[transition-state theory on RPBE//r²SCAN+rVV10] silicon (100)-(2×1) surface whose dimers each carry one NH2 and one H, with NH2 always on the same side of the row, etch step (*Si)2(*SiH)Si(NH2) + H2O(g) + H2O(g) → (*Si)2(*SiH)Si(OH) + H2O(g) + NH3(g) (H2O replacing NH2, with a second H2O as the proton's relay), 1.18 nm² cell (remark: r2SCAN+rVV10 missed its lab check on barriers): log10 of the elementary-step rate constant in s⁻¹ from the adsorbed state at T = 25 °C = -4.8, log10 of the elementary-step rate constant in s⁻¹ from the adsorbed state at T = 250 °C = 1.6